Simulation summary

crystal & symmetry & method & lattice parameter a [Å] & lattice parameter c [Å] & ρ_calc [g cm⁻³] & average nearest-neighbor distance [Å] & observed \\
\hline
defect chalcopyrite cadmium gallium telluride & I-4, tetragonal & DFT (PBEsol) & 6.103 & 11.79 & 5.763 & 2.659 & a = 6.093, c = 11.81 Å (defect chalcopyrite, 298 K), density 5.77 g/cm³ (defect chalcopyrite) \\
Ga2AlP2Sb & P3m1, trigonal & DFT (PBEsol) & 4.011 & 9.845 & 4.239 & 2.403 & - \\